## ordered Zr0.5Ti0.5O2 (I41/a)
MACE-MPA-0 (machine-learned potential) results
remark: doubtful: the cell and its end members may not have kept one structure
mixing energy relative to ZrO2 and TiO2 in the P42/nmc structure: -65.55 meV/atom